First-principles data

According to harmonic transition-state theory on rev-vdW-DF2, C2H6* → 2 CH3* on Al-terminated Al3Ti(110) (remark: this method missed its lab check on barriers) has a log10 of the forward rate constant in s⁻¹ (200 °C) of -15.4, a log10 of the forward rate constant in s⁻¹ (300 °C) of -10.6, a log10 of the forward rate constant in s⁻¹ (400 °C) of -7.3, a log10 of the backward rate constant in s⁻¹ (300 °C, per site at unit coverages) of -7.2 and a log10 of the reaction probability per collision from the gas (300 °C) of -22.7.

At the harmonic transition-state theory on r²SCAN+rVV10//rev-vdW-DF2 level, the dissociation of adsorbed CH3F into adsorbed CH3 and F on Ir(111) (remark: the same calculation in rev-vdW-DF2 missed its lab check on barriers; only an estimate, as no saddle converged) shows a log10 of the forward rate constant in s⁻¹ (200 °C) of 3.1, a log10 of the forward rate constant in s⁻¹ (300 °C) of 4.5, a log10 of the forward rate constant in s⁻¹ (400 °C) of 5.5, a log10 of the backward rate constant in s⁻¹ (300 °C, per site at unit coverages) of 0.4 and a log10 of the reaction probability per collision from the gas (300 °C) of -7.0.

According to harmonic transition-state theory on r²SCAN+rVV10//rev-vdW-DF2, the elementary step Mo(NH3)F* → Mo(NH3)* + F* on β-Mo2N(001) (Mo/N termination) (remark: the same calculation in rev-vdW-DF2 missed its lab check on barriers) has a log10 of the forward rate constant in s⁻¹ (200 °C) of 5.9, a log10 of the forward rate constant in s⁻¹ (300 °C) of 7.0 and a log10 of the forward rate constant in s⁻¹ (400 °C) of 7.7.

According to harmonic transition-state theory on optB88-vdW//rev-vdW-DF2, the surface reaction Me-amd(ads) + HCOOH(ads) → HMe-amd(ads) + HCOO(ads) on Rh(111) (HMe-amd: N,N'-dimethylacetamidine, Me-amd: N,N'-dimethylacetamidinate) (remark: the same calculation in rev-vdW-DF2 missed its lab check on barriers) has a log10 of the forward rate constant in s⁻¹ (200 °C, per site at unit coverages) of 9.9, a log10 of the forward rate constant in s⁻¹ (300 °C, per site at unit coverages) of 10.2, a log10 of the forward rate constant in s⁻¹ (400 °C, per site at unit coverages) of 10.5 and a log10 of the backward rate constant in s⁻¹ (300 °C, per site at unit coverages) of 8.2.

According to harmonic transition-state theory on r²SCAN+rVV10//rev-vdW-DF2, the reaction CHNH* → HCN* + H* on Si-terminated NiSi2(111) (remark: the same calculation in rev-vdW-DF2 missed its lab check on barriers) has a log10 of the forward rate constant in s⁻¹ (200 °C) of -2.0, a log10 of the forward rate constant in s⁻¹ (300 °C) of 0.6, a log10 of the forward rate constant in s⁻¹ (400 °C) of 2.4 and a log10 of the backward rate constant in s⁻¹ (300 °C, per site at unit coverages) of 2.7.

At the harmonic transition-state theory on RPBE//rev-vdW-DF2 level, the surface reaction MoF6_ads → MoF5_ads + F_ads on Mo(110) with 10.7 × 10¹⁴ cm⁻² of preadsorbed NH (1.12 nm² surface supercell) (remark: DFT didn't follow the whole path; may be too fast, as any rise to the separated fragments isn't counted) shows a log10 of the forward rate constant in s⁻¹ (200 °C) of -8.1, a log10 of the forward rate constant in s⁻¹ (300 °C) of -4.9 and a log10 of the forward rate constant in s⁻¹ (400 °C) of -2.6.

At the harmonic transition-state theory on optB88-vdW//rev-vdW-DF2 level, scission of a ring bond in cyclo[CCCHCHCHCH]*, yielding CCHCHCHCHC*, on Ru(10-15) (remark: the same calculation in rev-vdW-DF2 missed its lab check on barriers) shows a log10 of the forward rate constant in s⁻¹ (200 °C) of 7.2, a log10 of the forward rate constant in s⁻¹ (300 °C) of 8.3, a log10 of the forward rate constant in s⁻¹ (400 °C) of 9.1 and a log10 of the backward rate constant in s⁻¹ (300 °C) of 2.2.

At the harmonic transition-state theory on optB88-vdW//rev-vdW-DF2 level, the reaction AlH(EtCp)* → AlH* + (EtCp)* on Al-terminated RuAl(100) (remark: the same calculation in rev-vdW-DF2 missed its lab check on barriers; DFT didn't follow the whole path) shows a log10 of the forward rate constant in s⁻¹ (200 °C) of 8.6, a log10 of the forward rate constant in s⁻¹ (300 °C) of 9.3, a log10 of the forward rate constant in s⁻¹ (400 °C) of 9.8 and a log10 of the backward rate constant in s⁻¹ (300 °C, per site at unit coverages) of 7.8.